Ac-Pt-Ga compound AcPtGa<sub>3</sub> (I4mm) / r²SCAN / volume: 21 Å^3/atom
copper hafnium tungsten oxide Cu<sub>4</sub>HfW<sub>3</sub>O<sub>16</sub> (P1) / r²SCAN / theoretical band gap: 0.2 eV